First-principles data

## LiCu2Si (Fm-3m), r2SCAN structure
LAK results
product ρλ of resistivity and mean free path (constant mean free path): 9.17 ×10⁻¹⁶ Ω m²

## formation of [TaF3(OH)2(H2O)] and H2O from [TaF2(OH)3(H2O)] and HF in aqueous solution
r2SCAN-D4/SMD//B3LYP-D4 with no outer waters results
remark: not checked against measurements, and ωB97M-V/SMD's mean absolute error on binding constants is 8.1 log units
log10 of the equilibrium constant at 25 °C: 6.5

## Si(001)-(2×1):H surface with SB steps of the rebonded type, bare only at the reaction site, reaction SiF4(g) → SiF3* + F* (dissociative adsorption) at two neighbouring rebonded atoms at a step's foot (bare Si and bare Si), periodic surface cell, 4.73 nm²
transition-state theory on rev-vdW-DF2//r2SCAN+rVV10 results
remark: r2SCAN+rVV10 missed its lab check on barriers
log10 of the rate of crossing the barrier in s⁻¹ (from the gas at 1 Torr, per free site, 400 °C): 2.2
log10 of the rate of crossing the barrier in s⁻¹ (from the gas at 1 Torr, per free site, 600 °C): 2.3
log10 of the rate of crossing the barrier in s⁻¹ (from the gas at 1 Torr, per free site, 800 °C): 2.4
log10 of the rate of crossing the barrier in s⁻¹ (from the gas at 1 Torr, per free site, 1000 °C): 2.5

## ZrTi2H4 (Fd-3m), r2SCAN structure
r2SCAN + Boltzmann transport with a constant mean free path results
remark: this method missed its lab check; its Fermi surface is small, so slight doping could change this greatly; the bands' parts of the mean Hall coefficient nearly cancel, so unequal scattering could change even its sign
ordinary weak-field Hall coefficient at 295 K (negative if electron-like): 44.8 ×10⁻¹⁰ m³/C